Simulation summary

crystal; symmetry; system; functional; remark; isotropic hyperfine coupling constant of ¹⁷⁷Hf [MHz]; ¹⁷⁷Hf anisotropic hyperfine parameter b (A∥ = a + 2b) [MHz]
HfO₂; No. 29; substitutional carbon impurity at the oxygen site (C_O), charge +3, spin 1/2, on the O site with 4 Hf at a mean 2.18 Å, about C1 symmetry, nucleus: Hf with 7 O at 2.03 to 2.28 Å, 4.77 Å from the atom with the most spin; HSE06 hybrid DFT; "the electron may be partly the host's own; the isotropic part lacks core polarization"; 11.9; 0.65